[r2SCAN meta-GGA] Ag [Fm-3m], freestanding 2.29-nm-diameter nanowire oriented along the [110] direction, 69 atoms per repeat: mean relative bond-length change Δd/d0 on relaxing the ideal bulk-truncated structure = -0.4 %, maximum transverse internuclear separation d_max in the wire = 22.9 Å
[r2SCAN meta-GGA] Ti [P63/mmc], freestanding 0.44-nm-diameter nanowire oriented along the [0001] direction, 4 atoms per repeat (remark: magnetic here, unlike the bulk, perhaps spuriously): mean relative bond-length change Δd/d0 on relaxing the ideal bulk-truncated structure = -7.8 %, maximum transverse internuclear separation d_max in the wire = 2.5 Å
[r2SCAN meta-GGA] tantalum nitride TaN [Fm-3m], freestanding 0.74-nm-diameter nanowire oriented along the [100] direction, 18 atoms per repeat, as Ta9N9: mean relative bond-length change Δd/d0 on relaxing the ideal bulk-truncated structure = 1.6 %, maximum transverse internuclear separation d_max in the wire = 6.4 Å
[r2SCAN meta-GGA] Cu2Al3 [P-3m1], free-standing 1.22 nm diameter [0001] nanowire, 40 atoms per repeat, as Al24Cu16: mean relative bond-length change Δd/d0 on relaxing the ideal bulk-truncated structure = -0.7 %, maximum transverse internuclear separation d_max in the wire = 11.4 Å